At the r²SCAN level, Lu-doped monoclinic Hf0.5Zr0.5O2 (P21/c) with Lu on 6.25% of cation sites and charge-compensating vacancies on 1.56% of O sites (stress-free, Hf15Zr15Lu2O63 SQS supercell, one configuration) (remark: not checked against measurements) shows a shortest cell edge in the pseudocubic setting of 5.153 Å, an intermediate pseudocubic lattice constant of 5.202 Å and a longest pseudocubic axis of 5.325 Å. At the r2SCAN-D4//ωB97X-D3(BJ) level, the gas-phase dissociative electron attachment e⁻ + SiMe(SiH3) → SiMe⁻ + SiH3 (remark: not checked against measurements) shows an E_th (thermochemical, 0 K) of 1.40 eV. At the PBEsol on r2SCAN+rVV10 geometries level, a free-standing (100) slab of monoclinic (P21/c) Hf0.5Zr0.5O2 with 12 cation layers (Hf planes alternating with Zr planes, no capping or adsorbates) (remark: not checked against measurements) shows a surface energy γ (mean of both faces) of 1.70 J/m2, a total energy relative to the bulk m-phase (P21/c) of 241.9 meV per cation and a magnitude of the vacuum-level step across the film of 0.00 eV. According to RPBE//r2SCAN+rVV10, the reaction H* + H* → H2(g) (recombinative desorption) at two bonded surface atoms (Ga-H and As-H) on otherwise bare GaAs(110) (cell cross-section 1.35 nm² parallel to the surface) (remark: r2SCAN+rVV10 missed its lab check on barriers; a higher saddle may lie on the way) has an activation energy E_a of 1.28 eV and a reverse activation barrier measured from the adsorbed final state of 1.37 eV. According to r²SCAN, Mo [Im-3m] (under a constant hydrostatic pressure of 8 GPa, in tension along [111], other stresses relaxed, stress and strain counted from the hydrostatic state) has a volumetric strain at a tensile strain of 1% of 0.3 %, a volumetric strain at a tensile strain of 2.5% of 0.9 %, a volumetric strain at a tensile strain of 5% of 1.7 %, a volumetric strain at a tensile strain of 7.5% of 2.6 %, a volumetric strain at a tensile strain of 10% of 3.4 % and a volumetric strain at a tensile strain of 12.5% of 4.3 %. At the a collision-limit estimate on PBE0-D3(BJ) level, the gas-phase reaction BiPh3 → BiPh2 + Ph (remark: not checked against measurements) shows a log10 of the upper-bound first-order rate constant (s⁻¹) in the high-pressure limit at 200 °C of -7.4, a log10 of the upper-bound first-order rate constant (s⁻¹) in the high-pressure limit at 300 °C of -2.5 and a log10 of the upper-bound first-order rate constant (s⁻¹) in the high-pressure limit at 400 °C of 0.9. According to binary-encounter-Bethe (BEB) theory on Hartree-Fock orbitals with an ωB97M-V threshold, gaseous AlH2Br (name: bromodihydridoaluminium) (remark: not checked against measurements) has an electron-impact ionization rate constant (Maxwellian EEDF, T_e = 2 eV) of 2.1e-16 m³/s, an electron-impact ionization rate constant (Maxwellian EEDF, T_e = 3 eV) of 1.9e-15 m³/s, an electron-impact ionization rate constant (Maxwellian EEDF, T_e = 5 eV) of 1.3e-14 m³/s and an electron-impact ionization rate constant (Maxwellian EEDF, T_e = 10 eV) of 6.4e-14 m³/s. At the r2SCAN+rVV10 level, the band of the C-H stretch of CH3 bonded to N (the lower in wavenumber of 2 such; 2 modes per cell) at the reacting site before the step NMe2* + H* → HNMe2 (earlier: HNMe2 dissociates at a bond to H) on clean Ru(0001) surface (cell covering 1.0 square nanometres) shows an average bond length for the stretching mode of 1.111 Å and a Cartesian interatomic force constant along the bond of 24.5 eV/Å². At the DD-PBE0 on HSE06 geometries level, a Fe–vacancy defect pair (Fe_Ga–V_Ga) in wurtzite gallium nitride [P6_3mc] (charge -3, spin 5/2, about C1 symmetry, nucleus: Ga with 4 N at 1.85 to 1.99 Å, 3.14 Å from the atom with the most spin) shows a ⁶⁹Ga quadrupolar coupling constant C_Q of -26.3 MHz and a net unpaired spin inside the atomic Voronoi polyhedron of 0.023 electrons. At the ωB97M-V//ωB97X-D3(BJ) level, gaseous CH3CHFCH3 (name: 2-fluoropropane) shows an adiabatic ionization energy (AIE) of 10.77 eV. According to LDA + Kubo-Greenwood on PBEsol geometries, amorphous solid Al3Y (melt-quenched, static structure) (remark: the same calculation in r2SCAN missed its lab check on glasses; a learned potential made the glass) has a residual electrical resistivity ρ_res of 127 μΩ·cm. According to HSE06 on r2SCAN+rVV10 geometries, B1-phase AlN with Ga occupying 50% of cation sites (stress-free, Al24Ga24N48 SQS supercell, one configuration) (remark: this method missed its lab check) has a computed energy band gap (counting any defect levels) of 3.44 eV. At the scalar-relativistic r2SCAN level, an isolated pair of neutral He and Ru atoms (lowest electronic state found, the interaction energy over the bare nuclei's repulsion) (remark: not checked against measurements) shows a screening function at an interatomic distance of 2.2 Å of 0.000483, a screening function at an interatomic distance of 2.4 Å of 0.000334, a screening function at an interatomic distance of 2.6 Å of 0.000231, a screening function at an interatomic distance of 2.8 Å of 0.000157 and a screening function at an interatomic distance of 3 Å of 0.000105. According to r²SCAN, an In atom (neighbours O at 2.05, 2.09, 2.11, 2.15 and 2.49 Å; nearest metal Ga at 3.04 Å; 3.69 Å from the defect) at an O vacancy holding one H (charge 0; as H on metal; the missing O was bonded to 2 In and 1 Zn; nearest metals Zn at 1.9 Å, In at 2.2 Å, In at 2.2 Å, In at 3.2 Å and Zn at 3.2 Å) in amorphous InGaZnO4 with a low mass density of 5.53 g cm⁻³ (remark: not checked against measurements; a learned potential made the glass; it may ionize in a larger cell; this method's Ga and In couplings were 30 to 70% too small in two measured radicals; the isotropic part lacks core polarization; this form is never the stable one in HSE06) has an A_iso(¹¹⁵In) of 69.2 MHz, a ¹¹⁵In HFCC (smallest-magnitude principal component) of 67.8 MHz, a ¹¹⁵In HFCC (intermediate-magnitude principal component) of 68.0 MHz and a largest-magnitude principal value of the ¹¹⁵In hyperfine tensor of 71.8 MHz. At the ωB97M-V//r2SCAN+rVV10 level, the reaction Zn(THF)* + 2 F* → Zn vacancy + ZnF2(THF)(g) at a top Zn atom (originally bonded to 4 F and 1 O) on fluorinated wurtzite ZnO(10-10), with 11.9 F per nm² (1.34 nm² cell) (remark: not checked against measurements; the surface is metastable, as it has a lower form) shows an E_des of the etch product of 2.90 eV. At the RPBE//rev-vdW-DF2 level, the reaction hfac* + CH3CH2OH* → Hhfac* + CH3CH2O* on Ir(111) (Hhfac: hexafluoroacetylacetone (enol), hfac: hexafluoroacetylacetonate) (remark: a lower minimum lies just before the saddle; the top lies below the separated reactants or products) shows an E_act vs. separately adsorbed reactants of 0.16 eV.